{"compound": "gaseous GeH(GeH3)", "system": "name: (germyl)hydridogermanium", "method": "ωB97M-V//ωB97X-D3(BJ)", "germanium 4p content of the orbital containing the added electron in the relaxed negative ion [%]": 94, "hydrogen 1s content of the orbital containing the added electron in the relaxed negative ion [%]": 5, "rms radius of the added electron's orbital at the anion equilibrium geometry [Å]": 2.0}
{"compound": "gaseous GeHMe2Cl", "system": "name: chlorodimethylgermane", "method": "ωB97M-V//ωB97X-D3(BJ)", "remark": "the ion is at best metastable", "germanium 4p content of the orbital containing the added electron in the relaxed negative ion [%]": 44, "chlorine 3p content of the orbital containing the added electron in the relaxed negative ion [%]": 19, "germanium 4s content of the orbital containing the added electron in the relaxed negative ion [%]": 17, "hydrogen 1s content of the orbital containing the added electron in the relaxed negative ion [%]": 12, "carbon 2p content of the orbital containing the added electron in the relaxed negative ion [%]": 4, "rms radius of the added electron's orbital at the anion equilibrium geometry [Å]": 2.1}
{"compound": "gaseous GeMe(vinyl)", "system": "name: methyl(vinyl)germanium", "method": "ωB97M-V//ωB97X-D3(BJ)", "germanium 4p content of the orbital containing the added electron in the relaxed negative ion [%]": 78, "carbon 2p content of the orbital containing the added electron in the relaxed negative ion [%]": 18, "rms radius of the added electron's orbital at the anion equilibrium geometry [Å]": 2.2}
{"compound": "gaseous GeH3(OSiMe3)", "system": "name: (trimethylsiloxy)germane", "method": "ωB97M-V//ωB97X-D3(BJ)", "remark": "the ion is at best metastable", "germanium 4p content of the orbital containing the added electron in the relaxed negative ion [%]": 47, "germanium 4s content of the orbital containing the added electron in the relaxed negative ion [%]": 16, "hydrogen 1s content of the orbital containing the added electron in the relaxed negative ion [%]": 16, "oxygen 2p content of the orbital containing the added electron in the relaxed negative ion [%]": 15, "residual weight of the relaxed anion's extra-electron orbital after projecting out the occupied free-atom shells [%]": 4, "rms radius of the added electron's orbital at the anion equilibrium geometry [Å]": 2.1}
{"compound": "gaseous GeMe3", "system": "name: trimethylgermanium", "method": "ωB97M-V//ωB97X-D3(BJ)", "germanium 4p content of the orbital containing the added electron in the relaxed negative ion [%]": 56, "germanium 4s content of the orbital containing the added electron in the relaxed negative ion [%]": 20, "carbon 2p content of the orbital containing the added electron in the relaxed negative ion [%]": 11, "hydrogen 1s content of the orbital containing the added electron in the relaxed negative ion [%]": 8, "rms radius of the added electron's orbital at the anion equilibrium geometry [Å]": 2.0}
{"compound": "gaseous GeMe(NH2)2", "system": "name: diamido(methyl)germanium", "method": "ωB97M-V//ωB97X-D3(BJ)", "germanium 4p content of the orbital containing the added electron in the relaxed negative ion [%]": 50, "germanium 4s content of the orbital containing the added electron in the relaxed negative ion [%]": 23, "hydrogen 1s content of the orbital containing the added electron in the relaxed negative ion [%]": 8, "carbon 2p content of the orbital containing the added electron in the relaxed negative ion [%]": 7, "nitrogen 2p content of the orbital containing the added electron in the relaxed negative ion [%]": 7, "rms radius of the added electron's orbital at the anion equilibrium geometry [Å]": 1.9}
{"compound": "gaseous GeHF2Cl", "system": "name: chlorodifluorogermane", "method": "ωB97M-V//ωB97X-D3(BJ)", "germanium 4p content of the orbital containing the added electron in the relaxed negative ion [%]": 30, "germanium 4s content of the orbital containing the added electron in the relaxed negative ion [%]": 25, "chlorine 3p content of the orbital containing the added electron in the relaxed negative ion [%]": 21, "fluorine 2p content of the orbital containing the added electron in the relaxed negative ion [%]": 13, "hydrogen 1s content of the orbital containing the added electron in the relaxed negative ion [%]": 6, "rms radius of the added electron's orbital at the anion equilibrium geometry [Å]": 1.9}
{"compound": "gaseous GeH3(CF3)", "system": "name: (trifluoromethyl)germane", "method": "ωB97M-V//ωB97X-D3(BJ)", "remark": "the ion is at best metastable", "germanium 4p content of the orbital containing the added electron in the relaxed negative ion [%]": 38, "hydrogen 1s content of the orbital containing the added electron in the relaxed negative ion [%]": 19, "germanium 4s content of the orbital containing the added electron in the relaxed negative ion [%]": 15, "carbon 2s content of the orbital containing the added electron in the relaxed negative ion [%]": 10, "carbon 2p content of the orbital containing the added electron in the relaxed negative ion [%]": 7, "fluorine 2p content of the orbital containing the added electron in the relaxed negative ion [%]": 5}
{"compound": "gaseous Ge(vinyl)3", "system": "name: trivinylgermanium", "method": "ωB97M-V//ωB97X-D3(BJ)", "germanium 4p content of the orbital containing the added electron in the relaxed negative ion [%]": 54, "carbon 2p content of the orbital containing the added electron in the relaxed negative ion [%]": 20, "germanium 4s content of the orbital containing the added electron in the relaxed negative ion [%]": 18, "hydrogen 1s content of the orbital containing the added electron in the relaxed negative ion [%]": 4, "rms radius of the added electron's orbital at the anion equilibrium geometry [Å]": 2.1}
{"compound": "gaseous Ge(OMe)2", "system": "name: dimethoxogermanium", "method": "ωB97M-V//ωB97X-D3(BJ)", "germanium 4p content of the orbital containing the added electron in the relaxed negative ion [%]": 89, "oxygen 2p content of the orbital containing the added electron in the relaxed negative ion [%]": 6, "rms radius of the added electron's orbital at the anion equilibrium geometry [Å]": 2.2}